When transition state 2 of the aqueous-phase Ge(OH)₃-OGe(OH)₃ + HF reaction (Ge–O scission, cluster model of GeO₂) (1 further explicit water, etchant at 1 mol/L, associative path; at this point: H transfer) is calculated with B3LYP-D4/C-PCM, the Ge-O distance (bond to the leaving group) is 1.856 Å and the magnitude of the imaginary frequency is 466 cm-1.
When an O atom (bonded to 1 In and 3 Zn; 2.95 Å from the defect) at interstitial H (charge -1; as a hydroxyl; nearest metals Zn at 2.6 Å, Zn at 2.6 Å, Zn at 2.6 Å, Ga at 2.6 Å and Zn at 2.8 Å) in a-InGaZnO (In:Ga:Zn = 1:3:6) is calculated with HSE06 on r2SCAN geometries (remark: such values missed their lab check; a learned potential made the glass; it may ionize in a larger cell; metals trap two of the electrons, and in HSE06 such forms are almost never as stable as charge +1; includes a lasting rearrangement of the glass), the quadrupole coupling C_Q of ¹⁷O is 2.36 MHz.
We ran LAK on r2SCAN geometries on an O atom (bonded to 4 In; to 3 In without the defect; 3.41 Å from the defect) at an O vacancy with one H 4.2 Å away (charge -1; as H on metal; the missing O was bonded to 2 In and 2 Ga; the metals nearest to the vacant site are In at 1.6 Å, Zn at 1.8 Å, Ga at 1.9 Å, Ga at 3.1 Å and Ga at 3.6 Å) in amorphous In-Ga-Zn oxide (In:Ga:Zn = 2:3:1) (remark: such values missed their lab check; a learned potential made the glass; it may ionize in a larger cell; metals trap two of the electrons, and in HSE06 such forms are almost never as stable as charge +1) and found that its quadrupole coupling C_Q of ¹⁷O is 2.61 MHz.
When Cl_i in a-InGaZnO₄ (quench rate 270 K/ps) (mean over sites) is calculated with HSE06 hybrid DFT (remark: a learned potential made the glass; not checked against measurements; a lower hop is often missed; one hop doesn't show how mobile it is), the lowest single-hop barrier (charge -1, Cl moves to another place) is 0.96 eV.
When an ordered monolayer of the phosphonic acid C6H7O3P (R-PO(OH)2 → RPO3* + H2, R = phenyl) on unmodified tantalum (110) (5.21 molecules per nm², 2 per cell) is calculated with rev-vdW-DF2 (remark: this kind of calculation missed its lab check; such tilts were far too large), the mean tilt of the tails from the surface normal is 10 degrees.
We ran HISS on Zn_{Zr} in monoclinic zirconia (net spin 2 μB at charge +2 and 1 μB at charge +1) (remark: the same atoms are lower as another defect; one charge is never the lowest (negative U); the host also self-traps holes; such barriers missed their lab check, and real ones can be far lower) and found that its classical capture barrier from the configuration-coordinate curves (hole capture at charge +1) is 0.02 eV and its Marcus capture barrier (hole capture at charge +1) is 0.02 eV.
We ran r2SCAN meta-GGA on a substitutional Se on the site of a threefold N with two Si and one Ga neighbours, near the Si₃N₄/polar GaN interface (1.4 Å into the amorphous Si3N4 from interface 1, the Ga face, (0001), of GaN against Si3N4) (remark: one site in one model; not checked against measurements) and found that its passivation reaction energy (negative if exothermic) exchanging atoms with trigonal Se and N2 molecules (Fermi level at mid-gap of GaN) is -0.11 eV.
When an Al vacancy near the pseudomorphic Al₀.₅Ga₀.₅N/GaN(0001) interface (1.0 Å into the Al0.5Ga0.5N from interface 2, the N face, (000-1), of GaN against Al0.5Ga0.5N, at a site bonded to 4 N, Fermi level at the VBM of GaN, against fcc Al) is calculated with r2SCAN meta-GGA (remark: one site in one model; the defect moves or rebonds away from this site; not converged with the cell's size; not checked against measurements), the formation energy (charge +4) is 9.87 eV and the formation energy (charge +3) is 9.34 eV.
When a surface Zn atom (bonded to 2 O, and to Cl of the adsorbate; 0.1 Å above the adsorbate-free surface's top heavy atom) beside the adsorbed product of the step TiCl3* → TiCl2* + Cl* (earlier: TiCl4 dissociates at its bond to Cl) on bare wurtzite ZnO(10-10) (coverage 0.75 per nm²) is calculated with PBEsol ΔSCF on r2SCAN+rVV10 geometries (remark: its lab check passed, but had no case like this; the product may have lower forms), the core-level Zn 2p3/2 binding-energy shift (relative to the substrate's own line) is 1.41 eV.
We ran ωB97M-V//ωB97X-D3(BJ) on the gas-phase ion-pair formation e⁻ + AsMe2(OSiMe3) → AsMe(OSiMe3)⁺ + CH3⁻ + e⁻ (remark: not checked against measurements) and found that its thermochemical threshold energy at 0 K is 9.73 eV.
When a free-standing (011) film of 8 cation layers cut from polar orthorhombic (Pca21) Hf0.5Zr0.5O2 (polar axis c, Hf and Zr in alternate planes, at -3% biaxial strain, with 1 × (OH⁻ added on the positive face and H⁺ added on the negative face) per 35 Å² cell) is calculated with r2SCAN+rVV10 (remark: not checked against measurements; the bare film is only metastable; it may have no barrier to the lower form; only metastable), the energy change from the bare film (per pair of charges put on the faces, taking up H2O, negative if favorable) is -4.411 eV.
We ran r2SCAN meta-GGA on V_Mo-V_Si divacancy in molybdenum disilicide (MoSi₂) in I4/mmm (remark: not checked against measurements; uses lower magnetic states in which it wasn't relaxed; may not be converged with the cell's size) and found that its binding energy (positive if they attract) (Si vacancy and Mo vacancy) is 0.80 eV.
We ran G0W0@ωB97X-D3(BJ)//ωB97X-D3(BJ) on gaseous Co(OAc)2 (name: bis(acetato)cobalt) (remark: not checked against measurements) and found that its binding energy of occupied level 7 (counted from the highest, with levels of like energy grouped) is 12.1 eV, its binding energy of occupied level 8 (counted from the highest, with levels of like energy grouped) is 12.7 eV, its binding energy of occupied level 9 (counted from the highest, with levels of like energy grouped) is 13.1 eV, its binding energy of occupied level 10 (counted from the highest, with levels of like energy grouped) is 13.4 eV, its binding energy of occupied level 11 (counted from the highest, with levels of like energy grouped) is 13.5 eV and its binding energy of occupied level 12 (counted from the highest, with levels of like energy grouped) is 14.1 eV.
We ran r2SCAN on HSE06 geometries on the Be_{Ga}–In_{Ga} pair in gallium nitride (GaN) (charge 0, spin 1/2, about C1 symmetry, nucleus: Ga with 4 N at 1.93 to 1.95 Å, 1.94 Å from the atom with the most spin) and found that its quadrupole coupling eQVzz/h of ⁶⁹Ga is 13.5 MHz and its net spin on the atom (in its Voronoi cell) is -0.006 electrons.
We ran r2SCAN+rVV10 on ZrN (100) surface, bare before adsorption, with 19.1 × 10¹⁴ H atoms/cm² adsorbed (0.84 nm² cell) (remark: a rebuilt layer, which a real surface needn't reach) and found that its mean Bader charge before the modification (lifted surface N bonded to 3 H of the added atoms) is -1.93 e, its mean Bader charge after the modification (lifted surface N bonded to 3 H of the added atoms) is -1.20 e, its mean length of the intact back bonds to Zr before the modification (lifted surface N bonded to 3 H of the added atoms) is 2.293 Å and its mean length of the intact back bonds to Zr after the modification (lifted surface N bonded to 3 H of the added atoms) is 2.342 Å.
We ran HSE06-D3(BJ) on r2SCAN+rVV10 geometries on the AbbA CbbC-stacked GaSe-type In₂SeTe bilayer, upper layer Te-In-In-Se and lower layer Se-In-In-Te from the bottom (sites lettered from the bottom, anions in capitals) (remark: not checked against measurements; sensitive to the layer spacing, which this method didn't relax) and found that its energy relative to AbbA BaaB stacking is 3.26 meV per unit cell.
When the Ga_{Si}–Crᵢ pair in silicon (Si) (charge +1, spin 2, about Cs symmetry, nucleus: Si with 3 Si at 2.34 to 2.39 Å, 1 Ga at 2.45 Å and 1 Cr at 2.76 Å, 2.76 Å from the atom with the most spin) is calculated with HSE06 hybrid DFT (remark: the isotropic part lacks core polarization), the isotropic ²⁹Si hyperfine coupling a is -3.94 MHz and the axial ²⁹Si hyperfine coupling b (A∥ = a + 2b) is -2.07 MHz.
We ran HSE06 hybrid DFT on Ge_{Al} in aluminum arsenide (AlAs) (net spin 0 μB at charge +1 and 1 μB at charge 0) (remark: such barriers missed their lab check, and real ones can be far lower) and found that its Marcus capture barrier (electron capture at charge +1) is 0.00 eV.
We ran rev-vdW-DF2 on the elementary step MoF₆* → MoF₅* + F* on CO-covered Mo(110) with 10.7 preadsorbed CO per nm² (1.12 nm² cell) (remark: this method missed its lab check on clean surfaces' barriers) and found that its activation barrier from the adsorbed reactant is 0.28 eV.
When the Ga_{As}–Si_{As} pair in gallium arsenide (GaAs) (charge 0, spin 1/2, about C1 symmetry, nucleus: Si with 4 Ga at 2.36 to 2.45 Å, part of the defect, 4.09 Å from the atom with the most spin) is calculated with DD-PBE0 on HSE06 geometries (remark: sensitive to the k-mesh; the isotropic part lacks core polarization), the isotropic ²⁹Si hyperfine coupling a is -0.26 MHz and the axial ²⁹Si hyperfine coupling b (A∥ = a + 2b) is -1.51 MHz.
We ran HISS on interstitial H near the interface of SiO2 on relaxed Si0.5Ge0.5(001) (0.3 Å into the Si0.5Ge0.5 from interface 1, bonded to 2 Si at charge +1, bonded to 1 Si at charge -1) (remark: one site in one model; the same calculation in HSE06 missed its lab check) and found that its transition level above valence band of Si0.5Ge0.5 (+1/-1) is 0.79 eV.
When Ce in place of Zn at the 180° domain wall on (21-30) in wurtzite ZnO (an IDB* with a kink every 2½ cells, whose step moves those kinks, charge +2, one defect per 89 Å² of wall) is calculated with HSE06 on r2SCAN+rVV10 geometries (remark: not checked against measurements; uncorrected for its images' field, which can attract the wall), the binding energy to the wall (positive if they attract) is 0.240 eV and the size of its energy difference between the two domains is 0.007 eV.
We ran rev-vdW-DF2 on the splitting of surface-bound RhCl into adsorbed rhodium and chlorine atoms on Rh(100) and found that its Rh-Cl distance in the transition state (breaking bond) is 2.54 Å, its magnitude of the transition state's imaginary frequency (rigid slab) is 52 cm-1, its net Bader charge on the adsorbate in the transition state is -0.31 e and its zero-point correction to the forward barrier is -0.01 eV.
We ran r2SCAN+rVV10//rev-vdW-DF2 on MoO₂(ads) → MoO(ads) + O(ads) on Mo₃Si(110) (Si termination, Si precoverage 14.8 nm⁻²) (1.35 nm² cell) (remark: the same calculation in rev-vdW-DF2 missed its lab check on clean surfaces' barriers; the surface itself rearranges; an adsorbed state may be short-lived; the layer has a lower arrangement that the search missed; the saddle has no imaginary mode on a rigid slab; a lower path, on which other bonds change too, may exist; the barrier may be too low, as DFT didn't follow the whole path) and found that its reverse activation barrier from the separately adsorbed products is 1.68 eV.
When the gas-phase conversion of SiH₃CH₃ to SiH₄ via protonolysis by H₂ with release of CH₄ is calculated with transition-state theory with Eckart tunneling on CCSD(T)//ωB97X-D3(BJ) (remark: the same calculation in ωB97M-V missed its lab check on rates), the log10 of the rate constant in cm³ molecule⁻¹ s⁻¹ (100 °C, high-pressure limit) is -54.6, the log10 of the rate constant in cm³ molecule⁻¹ s⁻¹ (200 °C, high-pressure limit) is -45.9, the log10 of the rate constant in cm³ molecule⁻¹ s⁻¹ (300 °C, high-pressure limit) is -40.1 and the log10 of the rate constant in cm³ molecule⁻¹ s⁻¹ (400 °C, high-pressure limit) is -35.9.
When a Ga atom (bonded to 4 O; 3.98 Å from the defect) at an O vacancy (charge 0; the missing O was bonded to 3 Ga; nearest metals Ga at 1.5 Å, Ga at 1.6 Å, Ga at 2.1 Å, Ga at 3.6 Å and Ga at 3.7 Å) in Ga-Zn-O in the amorphous phase (Ga:Zn at. ratio 5:1) is calculated with r2SCAN meta-GGA (remark: not checked against measurements; a learned potential made the glass; with the core hole its sign may differ), the initial-state Ga 1s binding-energy shift (relative to its element's mean in the defect-free film) is -0.17 eV and the initial-state Ga 1s binding-energy shift (relative to the same atom without the defect) is -0.14 eV.
When Re_{Y} in yttrium aluminum garnet (YAG) is calculated with HSE06 hybrid DFT (remark: spin-orbit coupling matters here, and is left out; less sure for a partly filled d or f shell; the host's gap may be too narrow), the transition level above valence band (+3/+2) is 1.29 eV, the transition level below conduction band (+3/+2) is 4.99 eV, the transition level above valence band (+2/+1) is 2.56 eV, the transition level below conduction band (+2/+1) is 3.72 eV, the transition level above valence band (+1/0) is 3.95 eV and the transition level below conduction band (+1/0) is 2.33 eV.
When the Ti_{Hf}–Hᵢ pair in hafnon (hafnium silicate) (charge 0, spin 1/2, about C1 symmetry, nucleus: Si with 4 O at 1.60 to 1.69 Å, 3.86 Å from the atom with the most spin) is calculated with HSE06 hybrid DFT (remark: the isotropic part lacks core polarization), the principal ²⁹Si hyperfine value (smallest in size) is -1.10 MHz, the principal ²⁹Si hyperfine value (middle in size) is -1.15 MHz and the principal ²⁹Si hyperfine value (largest in size) is -2.15 MHz.
We ran r2SCAN molecular dynamics on the recoil ejection of C from the surface of free-standing SLG (kick 25° from the outward normal at a random open azimuth to the C atom, which has 3 C-C bonds to the surface and is outermost, 3.91 nm² cell at 0 K, one trajectory after a recoil of 22.07 eV) and found that its kinetic energy of the C along the normal (at 35.94 fs) is 2.18 eV and its kinetic energy of the C along the normal (at 44.63 fs) is 1.98 eV.
When the C_{O}–Ga_{Al} pair in alpha-alumina (charge -1, spin 1/2, about C1 symmetry, nucleus: Al with 5 O at 1.85 to 2.10 Å and 1 C at 1.98 Å, 1.98 Å from the atom with the most spin) is calculated with r2SCAN on HSE06 geometries (remark: the isotropic part lacks core polarization), the isotropic ²⁷Al hyperfine coupling a is 39.2 MHz and the axial ²⁷Al hyperfine coupling b (A∥ = a + 2b) is 5.56 MHz.
We ran RPBE ΔSCF on r2SCAN+rVV10 geometries on a C atom (bonded to 3 H and C; one of 8 alike) of intact adsorbed Hf(NEt2)4 on O(2×2)/Ru(0001) surface with hcp-site O at 1/4 ML coverage (coverage 0.57 per nm²) (remark: not checked against measurements; the hole is probably overscreened in this small cell; a charge-transfer final state, so the main line may lie higher) and found that its core-level C 1s binding-energy shift (relative to C bonded to 3 H and C in gaseous Hf(NEt2)4, after adding the adsorbate-free surface's work function) is 0.20 eV.
When the reaction HF(g) → HF(surface, split or whole) on a-Si₃N₄ with F and NH in a rearranged structure, after HF adsorption at 6.9 per nm² (1.16 nm² cell) is calculated with r2SCAN+rVV10 (remark: not checked against measurements; a rebuilt layer, which a real surface needn't reach; its edge-sharing tetrahedra may be unusually reactive; one patch of a glass that a learned potential made), the mean reaction energy (from zero up to this coverage) is -1.92 eV and the mean reaction energy (from 5.2 per nm² up to this coverage) is -1.52 eV.